formula  symmetry  case  theory  remark  result
nickel monoaluminide (NiAl)  P4/mmm  at the lattice parameters of NiZn  DFT (PBEsol)  -  average distance from each atom to its closest neighbor 2.483 Å; average Al-site bond length (12 nearest neighbors) 2.545 Å
TlYSe$_2$  I4/mcm  -  DFT (PBEsol)  doubtful  static ε$_r$ 34.3